- Sc-Tl compound Sc3Tl in Pm-3m: WC+SOC average DOS within approximately ±0.2 eV of the Fermi level 1.999 states/eV per atom, Fermi velocity averaged over the Fermi surface 1.524 10⁵ m/s
- SnFI in Pnma: r2SCAN+rVV10 (remark: doubtful: it relaxed to a cell whose proportions differ from the given one's by over 8%) hole effective mass (harmonic mean over directions) 0.684 m_e
- ordered VS0.8Se1.2 in P3m1: PBEsol+DMFT highest long-lived on-site d-electron moment in the paramagnetic (PM) phase 0.487 μ_B, largest instantaneous d-shell magnetic moment 1.892 μ_B, quasiparticle mass renormalisation 1.464
- yttrium nickel tin germanide Y2Ni3SnGe4 in P-4m2: PBEsol enthalpy of formation -0.61 eV/atom
- AgRbSiH6 in P312: SevenNet-0+D3(BJ) (machine-learned potential) enthalpy of formation -0.06 eV/atom
- ScPt7 in Fm-3m: r2SCAN computed bandgap 0.00 eV
- infinite-layer NiYO2: mBEEF (remark: doubtful) volume 11.7 Å³ per atom
- Mn-Fe-Pt-Ni compound MnFePtNi5 in Amm2, uniaxial ε_[100] = +3%, ε⊥ = 0: PBEsol average nearest-neighbor distance ⟨dNN⟩ 2.477 angstrom, shortest Pt nearest-neighbour distance 2.516 angstrom, maximum first-shell Pt–neighbour separation r_max 2.616 angstrom
- Ni-Mn-Fe compound Ni6Mn5Fe in C2/m: r2SCAN (remark: doubtful: it relaxed to a cell whose proportions differ from the given one's by over 8%) computed bandgap 0.00 eV
- Ga3Al2P4Bi in R3m: PET-MAD-S 1.6 (machine-learned potential) (remark: without LO-TO splitting) highest optical phonon frequency at Γ 453 cm-1
- Pb4SnSe3Te2 in R3m: PET-OMat-S (machine-learned potential) enthalpy of formation -0.47 eV/atom
- Mn-Pt compound MnPt2 in Pnma: LDA (remark: doubtful: it includes the strain energy of another functional's geometry) enthalpy of formation -0.24 eV/atom
- Hf-Pd-Cu compound HfPd2Cu in Pmmn: r2SCAN enthalpy of formation -0.65 eV/atom
- Mn2PdAl3 in P4/mmm, no spin: r2SCAN (remark: doubtful: it includes the strain energy of another functional's geometry) energy relative to the FM-initialized state 700.3 meV per Mn atom
- magnesium tin oxide MgSnO3 in P4mm: LDA+U computed bandgap 1.20 eV [measured: MgSnO3 (phase not stated): optical gap = 3.38 eV (film, direct allowed, spray-deposited from 1:1 Mg:Sn solution, annealed at 500 C, Tauc plot)]
- NiIn2SnO6 in R3: PBEsol volume 11.8 Å³ per atom
- Hf2Zr2Pt3Au in Fmm2: HSE06 average DOS within approximately ±0.4 eV of the Fermi level 0.705 states/eV per atom
- cesium copper selenide CsCuSe in P63/mmc, keeping the TlCuSe lattice: HSE06 computed bandgap 1.90 eV
- VOBr2 in Immm, ferromagnetic: LDA average DOS within approximately ±0.4 eV of the Fermi level 0.398 states/eV per atom, spin polarization ratio near the Fermi energy 94.29 %, maximum site-projected spin moment 1.111 μ_B
- TaNb2Co2Al7 in Cm, -1.5% uniaxial strain along [010]: r2SCAN volume 14.7 Å³ per atom
- Mg2Ge5ZnO8 in P4mm, under an applied pressure of 1.5 GPa: rev-vdW-DF2 optical absorption threshold at 10 per micron 2.691 eV, reflectance R at λ = 589 nm 23.51 %, 589 nm refractive index 2.859, extinction coefficient κ (λ = 589 nm) 0.240, 193 nm refractive index 1.920, extinction coefficient κ (λ = 193 nm) 1.472
- barium strontium hafnium sulfide BaSrHfS4 in Cmmm: rev-vdW-DF2 volume 26.7 Å³ per atom
- Nb-Co compound NbCo in R-3m: MACE-MPA-0 (machine-learned potential) (remark: doubtful: it relaxed to a cell whose proportions differ from the given one's by over 8%) energy relative to the Pmma phase 296.3 meV/atom
- Zr-Pt-Ni compound ZrPt2Ni in I4/mmm: HSE06 average DOS within approximately ±0.2 eV of the Fermi level 0.309 states/eV per atom, Fermi velocity averaged over the Fermi surface 5.928 10⁵ m/s, isotropic shear modulus μ (Hill approximation) 94.80 GPa, polycrystalline Young's modulus (Hill) 248.9 GPa, single-crystal elastic constant C11 296.0 GPa, single-crystal elastic constant C12 184.1 GPa
- Ag2CuAl3 in P4/mmm: r2SCAN compression modulus 106 GPa
- Al5In2As4Sb3 in R3m, uniaxially strained by -0.75% along [0001]: r2SCAN volume 27.0 Å³ per atom
- Cu-Co-Al compound Cu2CoAl3 in P4/mmm: PBEsol enthalpy of formation -0.35 eV/atom
- UPAs in P4/nmm: PET-OMat-S (machine-learned potential) volume 19.7 Å³ per atom
- Ag-Au-In compound Ag3AuIn8 in P422: PBEsol volume 21.8 Å³ per atom
- Ga3Cu3SeS5 in P31m: PET-OMat-S (machine-learned potential) frequency of the lowest Γ-point optical mode (negative values denote imaginary frequencies) 30.16 cm-1
- Ti3Rh2Cu2Al in Pmm2, +2.4% biaxial strain in the (001) plane: HSE06 computed bandgap 0.00 eV
- MnTl2FCl3 in Immm: HSE06 (remark: not the ground state) computed bandgap 2.92 eV